First-principles data

Cu2SiTe3 (space group Cc) by r²SCAN+rVV10 → net moment 0.0 μB per atom
Ba2ZnP2 (space group Ibam, no. 72) by r2SCAN → net moment 0.0 μB per atom